Calculated properties

crystal & space group & system & theory & remark & result \\
\hline
GeBiSb$_3$Te$_7$ & P3m1 & -0.75% biaxial strain parallel to (0001) & r²SCAN+rVV10 & - & strain-induced change in total energy 0.920 meV/atom; mean in-plane normal stress in the tension-positive convention -0.605 GPa \\
MgZn$_2$O$_3$ & P3m1 & (0001)-plane biaxial strain: +3%, cell clamped out of plane & rigid-ion Morse (force field) & - & strain-induced change in total energy 19.86 meV/atom; mean in-plane normal stress in the tension-positive convention 8.379 GPa \\
ZrSiO4 & I41/amd & -3% uniaxial strain along [110] & PBE & - & strain-induced change in total energy 4.857 meV/atom; uniaxial stress (tension positive) -4.421 GPa \\
rock-salt TiN & Fm-3m & +0.5% uniaxial strain along [111] & GFN1-xTB (tight binding) & - & strain-induced change in total energy 0.286 meV/atom; uniaxial stress (tension positive) 1.324 GPa \\
SnPtS$_4$ & C2/m & (001)-plane biaxial strain: +3%, cell clamped out of plane & PBE+D3(BJ) & - & strain-induced change in total energy 13.54 meV/atom; mean in-plane normal stress in the tension-positive convention 3.380 GPa \\
α-copper indium selenide & - & (001)-plane biaxial strain: +1.5%, cell clamped out of plane & PET-OMat-S+D3(BJ) (machine-learned potential) & - & strain-induced change in total energy 4.179 meV/atom; mean in-plane normal stress in the tension-positive convention 1.776 GPa \\
sinoite (disilicon dinitride oxide) & - & uniaxially strained by -2% along [100] & PBE & - & strain-induced change in total energy 4.319 meV/atom; uniaxial stress (tension positive) -5.439 GPa \\
PrMnCo & Ima2 & +2.4% biaxial strain parallel to (001) & MACE-MPA-0 (machine-learned potential) & doubtful: it relaxed to a cell whose proportions differ from the given one's by over 8% & strain-induced change in total energy 5.243 meV/atom; mean in-plane normal stress in the tension-positive convention 1.935 GPa \\
Co$_2$GeSi & P2$_1$ & (100)-plane biaxial strain: -2.4%, cell clamped out of plane & PET-OMAD-S (machine-learned potential) & - & strain-induced change in total energy 20.24 meV/atom; mean in-plane normal stress in the tension-positive convention -12.97 GPa \\
Ni$_4$SiGe$_3$ & Pmn2$_1$ & uniaxially strained by +3% along [001] & r²SCAN & doubtful & strain-induced change in total energy 3.726 meV/atom \\
HfSnS4 & Imma & -0.75% biaxial strain in the (010) plane & PBE & - & strain-induced change in total energy 0.795 meV/atom; mean in-plane normal stress in the tension-positive convention -0.674 GPa \\
zinc-blende aluminium arsenide & - & shear strain of +6.75% between the [110] and [001] directions & PBE & - & strain-induced change in total energy 17.38 meV/atom; shear stress 3.492 GPa \\
diantimony tritelluride (Sb$_2$Te$_3$) & - & 2D slab, biaxial in-plane strain ε = +1% & PBE+D3(BJ) & - & strain-induced change in total energy 1.244 meV/atom; mean normal membrane stress (tension positive) 0.774 N/m \\
Sc$_2$InAl$_2$N$_5$ & C2/m & +0.5% biaxial strain parallel to (010) & PET-OMat-S (machine-learned potential) & - & strain-induced change in total energy 0.694 meV/atom; mean in-plane normal stress in the tension-positive convention 2.106 GPa \\
trigonal elemental selenium & P3$_2$21 & uniaxially strained by -1.5% along [11$\bar{2}$0] & PBE+D3(BJ) & - & strain-induced change in total energy 0.457 meV/atom; uniaxial stress (tension positive) -0.372 GPa \\
AuNiSn2 & P-6m2 & -3.6% biaxial strain in the (0001) plane, other dimensions held & MACE-MPA-0 (machine-learned potential) & - & strain-induced change in total energy 35.09 meV/atom; mean in-plane normal stress in the tension-positive convention -8.378 GPa \\
Sc2GeSiO7 & Cm & +3% biaxial strain in the (001) plane, other dimensions held & rigid-ion Morse (force field) & - & strain-induced change in total energy 21.77 meV/atom; mean in-plane normal stress in the tension-positive convention 8.867 GPa \\
TaNb$_4$VN$_6$ & P$\bar{6}$ & uniaxially strained by -1% along [1$\bar{1}$00] & CHGNet 0.3.0 (machine-learned potential) & - & strain-induced change in total energy -0.259 meV/atom; uniaxial stress (tension positive) -0.063 GPa \\
CsTlF$_3$ & Fm$\bar{3}$m & (110)-plane biaxial strain: +1.6%, cell clamped out of plane & PBEsol & - & strain-induced change in total energy 2.645 meV/atom; mean in-plane normal stress in the tension-positive convention 1.140 GPa \\
2H delafossite copper indium oxide & - & uniaxial strain ∥ [0001]: +3%, transverse dimensions constant & AM05 & - & strain-induced change in total energy 10.48 meV/atom \\
zinc-blende indium monophosphide & - & (001)-plane biaxial strain: -4.5%, cell clamped out of plane & LDA & - & strain-induced change in total energy 54.96 meV/atom; mean in-plane normal stress in the tension-positive convention -8.677 GPa \\
Ti$_2$NbCo$_8$Cu & Pmm2 & +1% biaxial strain parallel to (001) & MACE-MPA-0 (machine-learned potential) & - & strain-induced change in total energy 1.860 meV/atom; mean in-plane normal stress in the tension-positive convention 2.377 GPa \\
iron triantimonide skutterudite & - & uniaxially strained by -1.6% along [111] & MACE-MPA-0 (machine-learned potential) & - & strain-induced change in total energy 1.854 meV/atom; uniaxial stress (tension positive) -1.508 GPa \\
SiGe & Imm2 & +0.8% uniaxial strain along [100] & PBEsol & - & strain-induced change in total energy 0.568 meV/atom; uniaxial stress (tension positive) 1.139 GPa \\
KLaNbRuO$_6$ & F$\bar{4}$3m & uniaxial strain ∥ [111]: +3%, transverse dimensions constant & PBEsol & - & strain-induced change in total energy 4.706 meV/atom; uniaxial stress (tension positive) 5.025 GPa \\
2H-aluminum monophosphide & - & uniaxially strained by +3% along [11$\bar{2}$0] & PET-OMat-S (machine-learned potential) & - & strain-induced change in total energy 6.934 meV/atom; uniaxial stress (tension positive) 3.489 GPa \\
SbAsF6 & Pm & +3.6% shear strain between [100] and [010] & PET-MAD-S 1.6+D3(BJ) (machine-learned potential) & doubtful: it relaxed to a cell whose proportions differ from the given one's by over 8% & strain-induced change in total energy 0.502 meV/atom; shear stress 0.269 GPa \\
TaW5Mo2 & Pm & +2% biaxial strain in the (010) plane, other dimensions held & MACE-MPA-0 (machine-learned potential) & - & strain-induced change in total energy 28.68 meV/atom; mean in-plane normal stress in the tension-positive convention 13.23 GPa \\
MgCd$_5$S$_3$Te$_3$ & Pm & +2.4% biaxial strain parallel to (001) & PET-OMat-S (machine-learned potential) & - & strain-induced change in total energy 8.245 meV/atom; mean in-plane normal stress in the tension-positive convention 1.746 GPa \\
SnSiO$_4$ & Cmmm & (010)-plane biaxial strain: +3%, cell clamped out of plane & PBE & - & strain-induced change in total energy 35.24 meV/atom; mean in-plane normal stress in the tension-positive convention 17.47 GPa \\
Li4AgCl5 & R-3m & +2% uniaxial strain along [11-20], other dimensions held & PET-OMAD-S (machine-learned potential) & - & strain-induced change in total energy 1.151 meV/atom; uniaxial stress (tension positive) 1.054 GPa \\
Td-tantalum iridium tetratelluride & - & -2% biaxial strain parallel to (001) & r²SCAN+D3(BJ) & - & strain-induced change in total energy 9.710 meV/atom; mean in-plane normal stress in the tension-positive convention -3.009 GPa \\